Within r²SCAN, Si$_{4}$Ti$_{2}$VZr in Pmmm, no. 47 (at 10 GPa) is found to have an electronic density of states near the Fermi level (within about 0.2 eV) of 0.496 states/eV per atom.

ZrHfCN in R3m was studied in GGA-PBE, where its electronic density of states near the Fermi level (within about 0.2 eV) equals 0.244 states/eV per atom and its average Fermi velocity equals 8.329 10⁵ m/s.

Al$_{2}$Cu in Immm, no. 71 was studied in GGA-PBE, where its electronic density of states near the Fermi level (within about 0.2 eV) equals 0.356 states/eV per atom.

BiCoO$_{3}$ (bismuth cobaltate) in P4mm, no. 99 (at 6 GPa) was studied in GGA-PBE (remark: doubtful), where its electronic density of states near the Fermi level (within about 0.2 eV) equals 0.359 states/eV per atom.

Within WC, MoN$_{3}$W$_{2}$ in Amm2, no. 38 (+2% biaxial strain in the (001) plane, other dimensions held) is found to have an electronic density of states near the Fermi level (within about 0.2 eV) of 0.558 states/eV per atom.

Within r²SCAN, AlFeO$_{6}$Sr$_{2}$ in P4/mmm, no. 123 is found to have an electronic density of states near the Fermi level (within about 0.2 eV) of 0.239 states/eV per atom, a spin polarization ratio near the Fermi energy of -22.32 % and a largest atomic spin magnetic moment of 2.618 μB.

Within GGA-PBE, Hg$_{2}$Si$_{2}$Sr in Imm2, no. 44 (+1.2% biaxial strain in the (001) plane) is found to have an electronic density of states near the Fermi level (within about 0.2 eV) of 0.322 states/eV per atom, a strain-induced change in total energy of 1.803 meV/atom and an average in-plane stress (tensile positive) of 0.984 GPa.

Within GGA-PBEsol, NbP in P-6m2 is found to have an electronic density of states near the Fermi level (within about 0.2 eV) of 0.261 states/eV per atom, an average Fermi velocity of 3.113 10⁵ m/s, a polarization-averaged intraband plasma energy of 2.166 eV, a Drude ħω_p (c-axis component) of 2.614 eV, a (ρλ)_avg over directions of 42.86 10⁻¹⁶ Ω m² and a basal-plane resistivity scaling figure of merit (ρ$_{0λ}$) of 50.92 10⁻¹⁶ Ω m².

Within TPSS, CoFeNiPt in Pmmm, no. 47 is found to have an electronic density of states near the Fermi level (within about 0.2 eV) of 0.565 states/eV per atom, an average Fermi velocity of 4.298 10⁵ m/s, a spin polarization ratio near the Fermi energy of -33.80 % and a largest atomic spin magnetic moment of 2.893 μB.

HfSi$_{4}$Ti$_{2}$W in Pm, no. 6 (+3% biaxial strain in the (001) plane) was studied in GGA-PBEsol, where its electronic density of states near the Fermi level (within about 0.2 eV) equals 0.637 states/eV per atom, its strain-induced change in total energy equals 23.36 meV/atom and its average in-plane stress (tensile positive) equals 8.062 GPa.

Within r²SCAN, ordered Ta$_{0.2}$Nb$_{0.8}$N in Amm2, no. 38 is found to have an electronic density of states near the Fermi level (within about 0.2 eV) of 0.075 states/eV per atom.

AlCoRu in F$\bar{4}$3m, no. 216 (on the lattice of CoCuAl) was studied in GGA-PBEsol, where its electronic density of states near the Fermi level (within about 0.2 eV) equals 0.722 states/eV per atom, its average Fermi velocity equals 2.231 10⁵ m/s, its spin polarization ratio near the Fermi energy equals 21.21 %, its largest atomic spin magnetic moment equals 1.416 μB, its polarization-averaged intraband plasma energy equals 2.882 eV and its (ρλ)_avg over directions equals 22.08 10⁻¹⁶ Ω m².

Within LAK, Bi$_{2}$GaTl in P4/mmm, no. 123 (-0.8% uniaxial strain along [100]) is found to have an electronic density of states near the Fermi level (within about 0.2 eV) of 0.480 states/eV per atom, a strain-induced change in total energy of 0.589 meV/atom and a uniaxial stress σ (positive in tension) of -0.235 GPa.

Within r²SCAN, MoTi$_{3}$ in Fm$\bar{3}$m, no. 225 (remark: doubtful) is found to have an electronic density of states near the Fermi level (within about 0.2 eV) of 1.309 states/eV per atom, an average Fermi velocity of 3.784 10⁵ m/s, a spin polarization ratio near the Fermi energy of 20.57 % and a largest atomic spin magnetic moment of 1.062 μB.

Within r²SCAN, Al$_{3}$Cu$_{3}$Ni$_{2}$ in P4mm, no. 99 (at 10 GPa) is found to have an electronic density of states near the Fermi level (within about 0.2 eV) of 0.355 states/eV per atom.

Within GGA-PBEsol, Cr$_{2}$MoN$_{4}$Nb in P3m1, no. 156 (+1% biaxial strain in the (0001) plane) is found to have an electronic density of states near the Fermi level (within about 0.2 eV) of 0.508 states/eV per atom, a strain-induced change in total energy of 3.898 meV/atom and an average in-plane stress (tensile positive) of 6.910 GPa.